DFT (r2SCAN) run on Pd5P (C2/m) (remark: without LO-TO splitting) finished: highest zone-center phonon frequency = 373 cm⁻¹
hybrid DFT (HSE06) run on orthorhombic NiCuAl2 (#67) (remark: without LO-TO splitting) finished: highest zone-center phonon frequency = 434 cm⁻¹